Calculated properties

crystal; system; functional; remark; A_iso(¹⁹⁷Au) [MHz]; ¹⁹⁷Au anisotropic hyperfine coupling b (A∥ = a + 2b) [MHz]
magnesium monoxide; Au_Mg defect, charge +1, spin 1, about Oh symmetry, nucleus: Au with 6 O at 2.17 Å, part of the defect and with the most spin; DD-PBE0 on HSE06 geometries; "transition-metal guests' couplings missed their lab check; the orbital term is left out, and may be large"; -173; 0.00